Calculated properties

We ran scalar-relativistic Hartree-Fock on a neutral Mg atom interacting with a neutral In atom in vacuum (energies in the center-of-mass system, collision at zero impact parameter, lowest state found) (remark: not checked against measurements) and found that its distance of closest approach at 1000 eV is 0.521 angstrom and its distance of closest approach at 3000 eV is 0.3501 angstrom.